Within ωB97X-D3(BJ), gaseous SiCl3(NiPr2) (name: trichloro(diisopropylamino)silane) is found to have a maximum Cl-Si-N angle of 114 °.
Within ωB97X-D3(BJ), gaseous SiCl3(NH2)⁻ (doublet, anion of: aminotrichlorosilane) is found to have a maximum Cl-Si-N angle of 110 °.